First-principles data

compound, space group, functional, position of the main maximum of −Im(1/ε) in TD-DFT [eV]
Co6Al5Si, Cmmm, time-dependent r2SCAN, 21.8
Tc7Ir, P-6m2, time-dependent r2SCAN, 28.7
aluminum monosulfide (AlS), Pnnm, time-dependent LDA, 16.9
zinc-blende BP, F-43m, time-dependent r2SCAN, 22.4
WRe2C, P3m1, time-dependent r2SCAN, 28.0
Ba7Ir6O19, C2/m, time-dependent r2SCAN, 28.5
ReRuB4, Pmma, time-dependent r2SCAN, 27.4
Re2RuOs, P-6m2, time-dependent r2SCAN, 29.8
Tc2Ru3C, P-6m2, time-dependent r2SCAN, 30.1
W5B4C3, P-6m2, time-dependent r2SCAN, 27.0
RhIr4, Immm, time-dependent r2SCAN, 34.0
V2Os6C, P-3m1, time-dependent r2SCAN, 30.0
Tc2Ru2C, P63/mmc, time-dependent r2SCAN, 29.9
LiAl3V2S8, Imm2, time-dependent r2SCAN, 20.5
wurtzite-derived beryllium silicon nitride, -, time-dependent r2SCAN, 24.7
V3P5, Cm, time-dependent r2SCAN, 22.2
B8 aluminum phosphide, -, time-dependent r2SCAN, 18.7
SiP, P42/m, time-dependent r2SCAN, 17.1
Re8RuOs, Amm2, time-dependent r2SCAN, 29.0
Ir2B, P42/mnm, time-dependent r2SCAN, 30.1
Be4Si2PN7, C2, time-dependent r2SCAN, 25.1
Ba2Al3BS8, Pm, time-dependent r2SCAN, 21.3
ReOs6Ir, Pmm2, time-dependent r2SCAN, 31.4
type-II clathrate silicon, -, time-dependent r2SCAN, 15.3